ligand redistribution WOCl4(g) + SiH2Cl2(g) → WH(O)Cl3(g) + SiHCl3(g) / ωB97X-D3(BJ) / new W–H bond length in the first product 1.69 angstrom / MBO of the newly formed W–H bond in product 1 0.91 / Hirshfeld charge q(W) in the first product 0.64 e / Si-Cl bond length in the second product (bond formed by the reaction) 2.03 angstrom / Mayer bond order of the second product's new silicon–chlorine bond 1.22 / q_Hirshfeld(Si) in product 2 0.35 e
reactant complex of the gas-phase abstraction WH2Cp2 + CH3 → WHCp2 + CH4, doublet state / ωB97X-D3(BJ) / W–H separation for the bond that undergoes scission in the reaction 1.70 angstrom / W–H Mayer BO (bond cleaved in the reaction) 0.89 / C–H distance (bond formed in the reaction) 3.42 angstrom / C-H Mayer bond order (bond formed by the reaction) 0.00
reactant complex of the gas-phase ligand exchange WH2Cp2 + Zn(C2H5)2 → WH(C2H5)Cp2 + ZnH(C2H5), S = 0 / ωB97X-D3(BJ) / W–H separation for the bond that undergoes scission in the reaction 1.72 angstrom / W–H Mayer BO (bond cleaved in the reaction) 0.76 / Zn–C separation for the bond that undergoes scission in the reaction 2.01 angstrom / Zn–C Mayer BO (bond cleaved in the reaction) 0.94 / W–C distance (bond formed in the reaction) 4.15 angstrom / W-C Mayer bond order (bond formed by the reaction) 0.00
gas-phase silylation WH2Cp2 + Si2H6 → WH(SiH3)Cp2 + SiH4 / ωB97X-D3(BJ) / distance between the W and H atoms of the reacting bond in the first reactant 1.70 angstrom / W-H Mayer BO (reacting bond, reactant 1) 0.90 / net charge on the W atom in reactant 1 by Hirshfeld partitioning 0.17 e / second-reactant Si-Si bond length for the bond that reacts 2.33 angstrom / Mayer bond order (MBO) of the second reactant's reacting Si–Si bond 0.95 / Hirshfeld atomic charge of Si at the reaction center in reactant 2 0.2 e
gaseous WH2F2, name: difluorodihydridotungsten / ωB97X-D3(BJ) (remark: a ground state's spin is unsure) / distance from the tungsten centre to a ligand hydrogen atom 1.695 angstrom / distance from the tungsten centre to a ligand fluorine atom 1.865 angstrom / ∠F–W–F 120 ° / angle F-W-H 110 ° / ∠H–W–H 92 °
Cu in Fm-3m, No. 225, W_Cu-H_i pair, periodic simulation cell of 108 sites / r²SCAN / W–H interatomic distance (most energetically favourable geometry identified) 1.88 angstrom
reactant complex of the gas-phase ligand exchange WH2Cp2 + AlCl3 → WHCp2Cl + AlHCl2, S = 0 / ωB97X-D3(BJ) / W–H separation for the bond that undergoes scission in the reaction 1.72 angstrom / W–H Mayer BO (bond cleaved in the reaction) 0.69 / Al–Cl separation for the bond that undergoes scission in the reaction 2.17 angstrom / Al–Cl Mayer BO (bond cleaved in the reaction) 1.01 / W–Cl distance (bond formed in the reaction) 3.89 angstrom / W-Cl Mayer bond order (bond formed by the reaction) 0.00
gaseous WH2Cl4⁻, doublet, anion of: tetrachlorodihydridotungsten / ωB97X-D3(BJ) / distance from the tungsten centre to a ligand hydrogen atom 1.666 angstrom / shortest central atom–ligand distance d(W–Cl) 2.344 angstrom / longest center-to-ligand W–Cl distance 2.357 angstrom / smallest Cl–W–Cl valence angle 90 ° / largest Cl–W–Cl bond angle 179 ° / Cl-W-H bond angle (min.) 80 °
ligand redistribution WF6(g) + SiH(CH3)3(g) → WHF5(g) + SiF(CH3)3(g) / ωB97X-D3(BJ) / new W–H bond length in the first product 1.71 angstrom / MBO of the newly formed W–H bond in product 1 0.95 / Hirshfeld charge q(W) in the first product 0.91 e / Si-F bond length in the second product (bond formed by the reaction) 1.62 angstrom / Mayer bond order of the second product's new silicon–fluorine bond 1.07 / q_Hirshfeld(Si) in product 2 0.45 e
ligand redistribution WF6(g) + BH3(g) → WHF5(g) + BH2F(g) / ωB97X-D3(BJ) / new W–H bond length in the first product 1.71 angstrom / MBO of the newly formed W–H bond in product 1 0.95 / Hirshfeld charge q(W) in the first product 0.91 e / B-F bond length in the second product (bond formed by the reaction) 1.32 angstrom / Mayer bond order of the second product's new boron–fluorine bond 1.21 / q_Hirshfeld(B) in product 2 0.26 e
gas-phase ligand exchange WH2Cp2 + Zn(C2H5)2 → WH(C2H5)Cp2 + ZnH(C2H5) / ωB97X-D3(BJ) / distance between the W and H atoms of the reacting bond in the first reactant 1.70 angstrom / W-H Mayer BO (reacting bond, reactant 1) 0.90 / net charge on the W atom in reactant 1 by Hirshfeld partitioning 0.17 e / d(Zn–C) of the reacting bond in the second reactant 1.96 angstrom / Zn–C Mayer bond order in the second reactant (reacting bond) 0.97 / net atomic charge of Zn in the second reactant from Hirshfeld analysis 0.48 e
gaseous WHF5 / PBE0-D3(BJ) / interatomic distance between the central tungsten atom and the hydrogen atom of the ligand 1.683 angstrom / interatomic distance between the central tungsten atom and the fluorine atom of the ligand 1.837 angstrom / IAO partial charge of the central W atom 2.24 e / QTAIM atomic charge q(W) at the central atom 3.22 e